DFT results

| compound | space group | system | functional | remark | result |
|---|---|---|---|---|---|
| a regular O atom near the interface of amorphous HfO2 on amorphous InGaZnO4 | - | 4.0 Å into the amorphous InGaZnO4 from interface 1, total charge +1, reaction: O-H → H on another O, sought towards the channel's middle | r²SCAN + harmonic transition-state theory | one path at one site in one model; may include a change elsewhere in the stack; only H's modes are counted, with one too many at the saddle; no tunnelling; not checked against measurements | kinetic isotope effect on the reverse rate constant, k_H/k_D, at 125 °C 2.1; kinetic isotope effect on the reverse rate constant, k_H/k_D, at 400 °C 1.5 |
| B4 zinc monoxide | - | Ir-on-Zn substitution | G₀W₀@r²SCAN + r²SCAN relaxation energies | spin-orbit coupling matters here, and is left out; less sure for a partly filled d or f shell; an unsure finite-size correction; the host's gap may be too narrow; not converged with the cell's size; not checked against measurements | (+3/+2) CTL above the VBM 0.77 eV |
| a-Al2O3 (7.2 OH/nm²) | - | reaction [C4H12NSi]* + Mo(PhEt)2 → [C4H12NSi]Mo(PhEt)* + PhEt (Mo(PhEt)2 = bis(ethylbenzene)molybdenum) at a full inhibitor layer of bis(dimethylamino)dimethylsilane (bound by SiMe2(NMe2)2 + H* → SiC4H12N* + C2H7N; 1.8 per nm²), slab cell with a surface area of 1.11 nm² | rev-vdW-DF2//r²SCAN+rVV10 | not checked against measurements; crowded by its periodic images; from a constrained structure, not a true saddle; one patch of a glass that a learned potential made; the slab has a lower form | reaction barrier from the adsorbed state 2.09 eV |
| monoclinic InAl7N8 | Cm, no. 8 | B-on-N substitution, atomically ordered alloy, substitution at the 2a Wyckoff site, 4 neighbouring Al atoms, average site–Al distance 1.94 Å | DD-RSH-CAM | - | full width at half maximum of the emission band at 300 K for electron capture at charge +1 0.60 eV |
| wurtzite AlN with Zn on 25% of the cation sites and Ta on 12.5% of the cation sites | - | stress-free, one quasi-random Al30Zn12Ta6N48 cell, single domain | DFT-r2SCAN | the same calculation in r2SCAN+rVV10 missed its lab check | d33 8.1 pm/V; d31 -3.0 pm/V; d15 -2.6 pm/V; d33,f (clamped film, along c) 5.74 pm/V |
| NH2⁺ + GaCl2 + 2e⁻ fragmentation channel of gas-phase GaCl2(NH2) under electron impact | - | - | ωB97M-V//ωB97X-D3(BJ) | not checked against measurements | thermochemical threshold at 0 K 14.78 eV |
| perovskite-phase KTaO3 | - | (001) film at +3% biaxial strain, space group Amm2 | r²SCAN+rVV10 | not checked against measurements | effective number of nearest neighbors around Ta 5.3; max. Ta displacement from ideal site 0.19 Å; max. O displacement from ideal site 0.03 Å |
| HfZrO4 | Pc | Co on Hf's site, net spin 3 μB at charge -2 and 2 μB at charge -3 | HISS | the host itself traps this carrier about as well; this method missed its lab check | (−2/−3) CTL above the VBM 6.28 eV; (−2/−3) CTL below the CBM 0.22 eV |
| β-trisilicon tetranitride | P6_3/m, no. 176 | Fe interstitial, charge -2, spin 1, about Cs symmetry, nucleus: N with 3 Si at 1.70 to 1.89 Å and 1 Fe at 2.37 Å, 2.37 Å from the atom with the most spin, mean of 2 alike | DFT-HSE06 | - | isotropic ¹⁴N hfcc 1.45 MHz; dipolar hyperfine coupling T of ¹⁴N (A∥ = A_iso + 2T) 1.38 MHz; ¹⁴N quadrupole coupling constant e²qQ/h -1.69 MHz; η_Q 0.33; spin density integrated over the atom's Voronoi cell 0.005 electrons; site-projected net spin of s character (PAW sphere) 0.001 electrons |
| wurtzite GaN with Sc on 33.3% of the cation sites | - | stress-free, one quasi-random Ga32Sc16N48 cell | DFT (LDA) | - | unit-cell dimension a 3.270 Å; cell parameter c 5.142 Å |
| the 180° domain wall on (110) in tetragonal BaTiO3 | - | at -1% biaxial strain across the polar axis | DFT-r2SCAN | the same calculation in r2SCAN+rVV10 missed its lab check | wall width 2ξ of a tanh profile 3.1 Å |
| Al3Sc (L12, Cu3Au structure type), Σ5 (310)[001] symmetric tilt GB, Mn on Sc site | - | replacing scandium 3.7 Å from the grain-boundary plane, one solute atom for every 1.06 nm² | DFT-r2SCAN | not checked against measurements | solute segregation energy, referenced to a substitutional site in bulk Al3Sc (negative values favour segregation) -0.37 eV |
| MoSi2 (C11b), (103)[010] symmetric tilt GB, B on Si site | - | 0.99 nm² per solute atom | DFT-r2SCAN | not checked against measurements | energy change on moving the solute from a substitutional site in bulk MoSi2 to the most stable segregation site -0.43 eV |
| W(CO)5 + CH3CH2I → W(C2H5)I(CO)5 (gas phase, oxidative addition) | - | - | PW6B95-D3(BJ)//ωB97X-D3(BJ) | the same calculation in ωB97M-V missed its lab check on transition metals' reaction enthalpies | enthalpy of reaction at 298 K -68.4 kJ mol⁻¹ |
| CH3C(CH2)N_ads → CH3C(CH)N_ads + H_ads on aluminum-terminated Al3Ta(110) | - | - | r²SCAN+rVV10//rev-vdW-DF2 | not checked against measurements | reaction energy relative to isolated adsorbed species, without coadsorbate interactions 0.41 eV |
| AlH(CH3)I adsorbed on Al-terminated θ-CuAl2(001) | - | - | detailed balance with unit sticking on rev-vdW-DF2 | this method missed its lab check on binding energies | log10 of the desorption rate constant in s⁻¹ at 200 °C -1.8; log10 of the desorption rate constant in s⁻¹ at 300 °C 1.5; log10 of the desorption rate constant in s⁻¹ at 400 °C 3.8 |